{"compound": "Hf2MoTi", "space_group": "No. 225", "method": "revPBE", "remark": "doubtful", "V/N [Å³/atom]": 19}